Computed values

With r²SCAN+rVV10, we obtain for Mn₂CoS₂O₄ (space group Cm) a volume of 12.9 Å³/atom.
Calculations on rutile WO₂ (space group P4₂/mnm) (3 GPa) with LDA yield a density of states within about 0.2 eV of the Fermi level of 0.271 states/eV per atom.
With PET-MAD-S 1.6 (machine-learned potential), we obtain for Bi₆Se₅ (space group C2/m) (remark: without LO-TO splitting) a top optical phonon of 141 cm-1.
With HSE06@PBE, we obtain for a free-standing 2D crystal of GeSb₂Te₄ a computed smallest direct gap of 0.796 eV.
Calculations on IrTeBr (space group C2/m) with r²SCAN+D3(BJ) (remark: doubtful) yield a volume of 25.3 Å³/atom.
With PBEsol, we obtain for Sc₅P₄S (space group I4/mmm) a density of states within about 0.2 eV of the Fermi level of 0.202 states/eV per atom, a shear modulus (Hill average) of 70.38 GPa, a Young's modulus (Hill average) of 172.7 GPa, an elastic constant C11 of 193.4 GPa, an elastic constant C12 of 88.68 GPa and an elastic constant C13 of 34.10 GPa.
With r²SCAN, we obtain for MnFe₈Ni₃ (space group Pmmm) (5 GPa) a computed band gap of 0.00 eV.
Calculations on Cd₃SSe₂ (space group P3m1) with PBEsol yield an energy of formation of -0.57 eV/atom.